- MnSbO2Cl (space group P21/c): DFT-r2SCAN net magnetic moment μ 0.00 μB/atom
- Mn3FeO4 (space group P222): r²SCAN+U (remark: the magnetic order is undecided) net magnetic moment μ 0.12 μB/atom
- Rb4GeO4 (space group P2_1/c): DFT-r2SCAN net magnetic moment μ 0.00 μB/atom
- K2NaFeO2 (space group Ibam): DFT-r2SCAN net magnetic moment μ 0.00 μB/atom
- Be8SiAs4 (space group I-4m2): DFT-r2SCAN net magnetic moment μ 0.00 μB/atom
- NaLaRe2O6 (space group Pmn21): DFT-r2SCAN net magnetic moment μ 0.00 μB/atom
- Li4BiS2Cl3 (space group R-3m): r²SCAN+D4 net magnetic moment μ 0.00 μB/atom
- Cs4Cu2O3 (space group Imm2): DFT-PBEsol net magnetic moment μ 0.00 μB/atom
- LuPt2Ge2 (space group P4/nmm): DFT-r2SCAN net magnetic moment μ 0.00 μB/atom
- Cs2Ba2BiI3 (space group R-3m): DFT-r2SCAN net magnetic moment μ 0.00 μB/atom
- RhAl2 (space group P4/mmm): DFT-r2SCAN net magnetic moment μ 0.00 μB/atom
- Li2Mn5Al5 (space group P4/mmm): DFT-r2SCAN net magnetic moment μ 0.31 μB/atom